When the reaction Ti(N(CH3)2)3(Cp)* + H* → Ti(N(CH3)2)2(Cp)* + HN(CH3)2* on Al-terminated γ-TiAl(110) is calculated with rev-vdW-DF2 (remark: this method missed its lab check; only an estimate, as no saddle converged), the activation barrier with respect to the separately adsorbed reactants is 1.24 eV. When a pair of neutral He and Tl atoms in vacuum (lowest electronic state found, relative to the separated-atom limit) is calculated with scalar-relativistic MP2 (remark: not checked against measurements; lacks spin-orbit coupling, which matters here), the V(r = 0.6 Å) is 163.4 eV, the V(r = 0.7 Å) is 100.1 eV, the V(r = 0.8 Å) is 63.70 eV, the V(r = 0.9 Å) is 41.45 eV, the V(r = 1 Å) is 27.34 eV and the V(r = 1.1 Å) is 18.26 eV. When a 5-layer stack of WS2 in AbA CaC BcB CbC BcB stacking (stacking listed bottom to top, anions in uppercase) is calculated with LDA (remark: not checked against measurements), the valence band maximum with respect to the top-surface vacuum level is -5.236 eV and the E$_{CBM}$ w.r.t. the vacuum above the top surface is -4.328 eV. When the gas-phase reaction P(vinyl)3 → P(vinyl)2 + vinyl is calculated with a collision-limit estimate on ωB97M-V//PBE0-D3(BJ) (remark: not checked against measurements), the log10 of an upper bound on the high-pressure rate constant in s⁻¹ at 200 °C is -14.9, the log10 of an upper bound on the high-pressure rate constant in s⁻¹ at 300 °C is -8.9 and the log10 of an upper bound on the high-pressure rate constant in s⁻¹ at 400 °C is -4.7. When a pair of neutral Ne and Cd atoms in vacuum (lowest electronic state found, relative to the separated-atom limit) is calculated with scalar-relativistic CCSD(T) (remark: not checked against measurements), the V(r = 1.1 Å) is 56.26 eV, the V(r = 1.2 Å) is 35.98 eV, the V(r = 1.3 Å) is 23.08 eV, the V(r = 1.4 Å) is 14.94 eV, the V(r = 1.5 Å) is 9.800 eV and the V(r = 1.6 Å) is 6.538 eV. When a sulfur dopant on an oxygen site in α-Al$_2$O$_3$ in R$\bar{3}$c (spin state with total moment 1 μB for defect charge +1 and 0 μB for defect charge 0) is calculated with r2SCAN (remark: one charge is never the lowest (negative U); from an extrapolated curve; such barriers missed their lab check, and real ones can be far lower), the hole capture barrier E$_b$ (classical, CCD, initial charge state q = 0) is 0.00 eV. We ran r²SCAN+rVV10 on the reaction Si-O + HF → Si-F + H-O of one molecule with one Si-O bond in bond-switch-generated a-SiO$_2$ of normal density (pre-reaction complex at a representative 1.62 Å Si–O bond, attacked Si coordinated by 4 O, leaving O by 2 Si at 157° to that bond) (remark: the glass is a bond-switching model) and found that its q$_{Bader}$(attacked Si) is 3.27 e, its partial charge (Bader) on the leaving O is -1.65 e, its Bader charge of the fluorine from the molecule is -0.79 e and its Bader charge on the transferred H atom is 0.75 e. When the reaction HiPr-amd* → iPr-amd* + H* on Si-terminated NiSi2(111) (HiPr-amd: N,N'-diisopropylacetamidine, iPr-amd: N,N'-diisopropylacetamidinate) is calculated with rev-vdW-DF2 (remark: this method missed its lab check), the forward activation barrier from the adsorbed reactant is 0.80 eV and the transition-state energy referenced to the vapour-phase reactant is -0.63 eV.